Calculated properties

transition-state theory on RPBE with PBEsol's prefactor predicts that a single Al adatom at an A step (with a square microfacet), with Mn in every second site of its edge, of Al(111) (remark: the same calculation in r2SCAN+rVV10 missed its lab check on barriers; the added element's arrangement is assumed; only a scale, as the barrier is under 3 kT) has an interlayer mass-transport rate per path, exchange mechanism, downward, at 25 °C of 2e+12 s⁻¹, an interlayer mass-transport rate per path, exchange mechanism, downward, at 100 °C of 2.1e+12 s⁻¹, an interlayer mass-transport rate per path, exchange mechanism, downward, at 250 °C of 2.3e+12 s⁻¹ and an interlayer mass-transport rate per path, exchange mechanism, downward, at 400 °C of 2.3e+12 s⁻¹.
transition-state theory on r2SCAN+rVV10 with PBEsol's prefactor gives a single Rh adatom at a B step (with a triangular microfacet), with Ni in every second site of its edge, of Rh(111) (remark: this method missed its lab check on barriers; functionals disagree on its spin; the slab's magnetism may be an artefact; the added element's arrangement is assumed; the prefactor is assumed, and may be tenfold off; only a scale, as the barrier is under 3 kT) an interlayer mass-transport rate per path, exchange mechanism, downward, at 250 °C of 2.6e+11 s⁻¹ and an interlayer mass-transport rate per path, exchange mechanism, downward, at 400 °C of 4.2e+11 s⁻¹.
transition-state theory on r2SCAN+rVV10 with PBEsol's prefactor gives a single Mo adatom at an Ni-substituted close-packed step of Mo(110), with every second edge atom replaced by Ni (remark: this method missed its lab check on barriers; the adatom is metastable, as it's lower once it enters or rearranges the surface; the slab's magnetism may be an artefact; the added element's arrangement is assumed; the prefactor is assumed, and may be tenfold off) an interlayer mass-transport rate per path, exchange mechanism, downward, at 25 °C of 1e+09 s⁻¹, an interlayer mass-transport rate per path, exchange mechanism, downward, at 100 °C of 4.7e+09 s⁻¹, an interlayer mass-transport rate per path, exchange mechanism, downward, at 250 °C of 2.7e+10 s⁻¹ and an interlayer mass-transport rate per path, exchange mechanism, downward, at 400 °C of 7.1e+10 s⁻¹.
transition-state theory on r2SCAN+rVV10 predicts that a single Ir adatom at an A-type step on Ir(111) with W in every other edge site (remark: this method missed its lab check on barriers; the added element's arrangement is assumed; the prefactor is assumed, and may be tenfold off) has an interlayer mass-transport rate per path, exchange mechanism, downward, at 25 °C of 61000 s⁻¹, an interlayer mass-transport rate per path, exchange mechanism, downward, at 100 °C of 2.1e+06 s⁻¹, an interlayer mass-transport rate per path, exchange mechanism, downward, at 250 °C of 1.2e+08 s⁻¹ and an interlayer mass-transport rate per path, exchange mechanism, downward, at 400 °C of 1.1e+09 s⁻¹.
transition-state theory on r2SCAN+rVV10 predicts that an isolated Cu adatom at an Si-alloyed B-type step edge on Cu(111) (Si in alternate edge sites) (remark: this method missed its lab check on barriers; the added element's arrangement is assumed; the prefactor is assumed, and may be tenfold off) has an interlayer mass-transport rate per path, exchange mechanism, downward, at 25 °C of 1.5e+09 s⁻¹, an interlayer mass-transport rate per path, exchange mechanism, downward, at 100 °C of 6.6e+09 s⁻¹, an interlayer mass-transport rate per path, exchange mechanism, downward, at 250 °C of 3.5e+10 s⁻¹ and an interlayer mass-transport rate per path, exchange mechanism, downward, at 400 °C of 8.8e+10 s⁻¹.
transition-state theory on r2SCAN+rVV10 with RPBE's prefactor predicts that a single Cu adatom at a close-packed step of fcc Co(100) (remark: this method missed its lab check on barriers; the prefactor is assumed, and may be tenfold off) has an interlayer mass-transport rate per path, exchange mechanism, downward, at 25 °C of 3.0 s⁻¹, an interlayer mass-transport rate per path, exchange mechanism, downward, at 100 °C of 750 s⁻¹, an interlayer mass-transport rate per path, exchange mechanism, downward, at 250 °C of 420000 s⁻¹ and an interlayer mass-transport rate per path, exchange mechanism, downward, at 400 °C of 1.4e+07 s⁻¹.
transition-state theory on RPBE with PBEsol's prefactor predicts that a single Ru adatom at an A step (square microfacet) of Ru(0001) whose edge carries Ta in every third site (remark: the same calculation in r2SCAN+rVV10 missed its lab check on barriers; the added element's arrangement is assumed; the prefactor is assumed, and may be tenfold off) has an interlayer mass-transport rate per path, exchange mechanism, downward, at 25 °C of 1300 s⁻¹, an interlayer mass-transport rate per path, exchange mechanism, downward, at 100 °C of 99000 s⁻¹, an interlayer mass-transport rate per path, exchange mechanism, downward, at 250 °C of 1.4e+07 s⁻¹ and an interlayer mass-transport rate per path, exchange mechanism, downward, at 400 °C of 2.3e+08 s⁻¹.